DFT results

orthorhombic As₂Se₅ (Fdd2, orthorhombic), (131) surface plane | band alignment in G0W0 (on r2SCAN's bands) (remark: from the mean of two faces 0.6 eV apart) | ionization energy (G0W0): 6.34 eV | EA (G0W0, most stable surface): 3.57 eV
monoclinic Ga₃Al₂O₆(AsO₄) (C2/m, monoclinic), (100) surface plane | band alignment in G0W0 (on r2SCAN's bands) (remark: about 0.8 eV more on a face of like energy) | ionization energy (G0W0): 9.13 eV | EA (G0W0, most stable surface): 3.01 eV
orthorhombic GaOF (Pmmn, orthorhombic), (001) surface plane | band alignment in G0W0 (on r2SCAN's bands) | ionization energy (G0W0): 10.05 eV | EA (G0W0, most stable surface): 3.86 eV
monoclinic Al₄(P₂S₆)₃ (C2, monoclinic), (001) surface plane | band alignment in G0W0 (on r2SCAN's bands) | ionization energy (G0W0): 7.47 eV | EA (G0W0, most stable surface): 3.65 eV
monoclinic Ga₄O₅F₂ (C2/m, monoclinic), (100) surface plane | band alignment in G0W0 (on r2SCAN's bands) | ionization energy (G0W0): 9.46 eV | electron affinity from one-shot GW: 4.24 eV
triclinic Bi₂CrV₂WO₁₄ (P1̄, triclinic), (001) surface plane | band alignment in G0W0 (on r2SCAN's bands) | ionization energy (G0W0): 10.09 eV | EA (G0W0, most stable surface): 7.52 eV
Pt2Br3F5 (P2/c), (010) surface | band alignment in G0W0 (on r2SCAN's bands) | ionization energy (G0W0): 9.27 eV | EA (G0W0, most stable surface): 6.44 eV
Pb3ZrTi2O12 (P2/c), (010) surface | band alignment in G0W0 (on r2SCAN's bands) | ionization energy (G0W0): 8.28 eV | EA (G0W0, most stable surface): 6.47 eV